First-principles data

Q: What does ωB97M-V//ωB97X-D3(BJ) give for the gas-phase AlCl elimination from AlCl(NiPr₂)⁺ yielding rearranged NiPr₂⁺ (remark: not checked against measurements)?
A: The dissociation energy D_0 is 0.17 eV.

Task: estimate the HSE06 + one-dimensional multiphonon theory result for the W interstitial in alpha-Al₂O₃ (net spin 1 μB at charge -1 and 0 μB at charge -2) (remark: one charge is never the lowest (negative U); such values missed their lab check badly, and real capture can be far faster).
Answer: σn (direct multiphonon, 300 K, q = -1) 6.8e-18 cm², σn (direct multiphonon, 150 K, q = -1) 1.8e-18 cm², σn (direct multiphonon, 450 K, q = -1) 1.2e-17 cm², electron capture coefficient Cn at 300 K by direct multiphonon capture, initial charge state -1 1.3e-10 cm³/s and local Arrhenius activation energy of the electron-capture cross-section σn at about 300 K, trap charge -1 before capture 0.04 eV

Task: estimate the DFT (r2SCAN) result for a Ga atom (bonded to 4 O; 3.69 Å from the defect) at an O vacancy (charge +2; the missing O was bonded to 3 Ga; nearest metals Ga at 2.0 Å, Ga at 2.1 Å, Ga at 2.2 Å, In at 3.2 Å and Ga at 3.7 Å) in In-Ga-O in the amorphous phase (In:Ga at. ratio 1:2) (remark: not checked against measurements; a learned potential made the glass; includes a lasting rearrangement of the glass; without the cell's charged background, about 0.2 eV higher per unit of positive charge; with the core hole its sign may differ).
Answer: Ga 1s BE shift (initial state only) vs. mean Ga BE of the defect-free film 0.65 eV and initial-state Ga 1s core-level shift (CLS) from the same atom's binding energy in the pristine structure 0.27 eV

Task: estimate the hybrid DFT (HSE06) result for the Ni interstitial in ordered AlSb₀.₁₂₅As₀.₈₇₅ (space group F-43m) (an ordered alloy, with the pure elements as reservoirs) (remark: a lower state may be missing; a hybrid suits this metal reservoir poorly; not checked against measurements).
Answer: defect formation energy E^f for a mid-gap Fermi level 0.96 eV, ground-state defect charge for EF − EV = Eg/2 0.00 e, defect formation energy at the valence band maximum (q = +1) 0.24 eV and defect formation energy at the valence band maximum (q = 0) 0.96 eV